Simulation summary

| Crystal | Symmetry | System | Theory | Remark | Result |
|---|---|---|---|---|---|
| monoclinic HfO<sub>2</sub> | No. 14 | Sr<sub>Hf</sub> defect, net spin moment: 2 μB for charge +2, 1 μB for charge +1, metastable defect configuration for charge +2 | HSE06 hybrid DFT | - | ΔQ (+2/+1) 3.60 amu^½ Å; maximum displacement of any atom between the q = +2 and q = +1 geometries 0.22 angstrom |
| β-Si3N4 | P63/m | Re on Si's site, net spin 2 μB at charge -5 and 1 μB at charge -6 | r2SCAN meta-GGA | an unsure charge correction | ΔQ (-5/-6) 1.53 amu^½ Å; maximum displacement of any atom between the q = -5 and q = -6 geometries 0.09 angstrom |